K2NiF4-type K2ZnF4 (001), 13.0 Å film / DFT (r2SCAN) / surface energy: 0.23 J/m²
HgZnSe2 (110) [#122], 6.3 Å film / MACE-MPA-0 (machine-learned potential) / surface energy: 0.23 J/m²
Rb2CaZn2Se4 (010) [#12], 6.2 Å film / hybrid DFT (HSE06) / surface energy: 0.52 J/m²
Mg4Co (001) [#15], 11.7 Å film / DFT (PBEsol) / surface energy: 0.91 J/m²
Gd2CoAl4Ge2 (101) [#139], 8.0 Å film / MACE-MPA-0 (machine-learned potential) / surface energy: 1.33 J/m²
Hf2Au8Zn (001) [#71], 12.7 Å film / mBEEF (remark: doubtful: it includes the strain energy of another functional's geometry) / surface energy: 1.34 J/m²
Ir5Co [P-62m], (10-10) surface, 12.1 Å film / DFT (PBEsol) (remark: not the ground state) / surface energy: 3.33 J/m²
Cu2SnS3 (100) [#36], 17.0 Å film / AM05 (remark: doubtful: it includes the strain energy of another functional's geometry) / surface energy: 0.29 J/m²
Au6Ag2Zn3 (100) [#12], 9.2 Å film / DFT (PBEsol) / surface energy: 1.19 J/m²
MnZn2N3 (100) [#36], 14.1 Å film / DFT (r2SCAN) (remark: not the ground state) / surface energy: 1.19 J/m²
La3FeGa3Ge2 (10-10) [#189], 12.3 Å film / DFT (PBEsol) / surface energy: 0.96 J/m²
Ge2C (110) [#141], 14.7 Å film / MACE-MPA-0 (machine-learned potential) / surface energy: 1.33 J/m²
Fe2Pt3 (100) [#43], 4.6 Å film / DFT (PBEsol) / surface energy: 1.81 J/m²
ScTe4 (100) [#124], 12.6 Å film / OFR2 (remark: doubtful: it includes the strain energy of another functional's geometry) / surface energy: 0.21 J/m²
SrRh2As2 (101) [#139], 19.1 Å film / r2SCAN+SOC (remark: doubtful: it includes the strain energy of another functional's geometry) / surface energy: 0.87 J/m²
ScGe (001) [#62], 5.4 Å film / PET-MAD-S 1.6 (machine-learned potential) / surface energy: 1.65 J/m²
TlNO2 (10-10) [#152], 11.1 Å film / hybrid DFT (HSE06) / surface energy: 0.06 J/m²
TiPd3 (100) [#139], 5.8 Å film / MACE-MPA-0 (machine-learned potential) / surface energy: 1.78 J/m²
TaPt [P4/mmm], (110) surface, 5.9 Å film / EAM (force field) / surface energy: 1.99 J/m²
Ti3Cu2 (110) [#139], 6.5 Å film / hybrid DFT (HSE06) (remark: doubtful: it includes the strain energy of another functional's geometry) / surface energy: 1.86 J/m²
EuCuOSe [P4/nmm], (100) surface, 7.8 Å film / hybrid DFT (HSE06) (remark: doubtful: it includes the strain energy of another functional's geometry) / surface energy: 0.83 J/m²
BaMg2Si2 (100) [#139], 6.9 Å film / r2SCAN+SOC / surface energy: 1.01 J/m²
BaPdAs (11-20) [#187], 4.3 Å film / r2SCAN+SOC / surface energy: 0.82 J/m²
TiNi2Cu [P4/mmm], (110) surface, 6.4 Å film / HSE12 (remark: doubtful: it includes the strain energy of another functional's geometry) / surface energy: 1.88 J/m²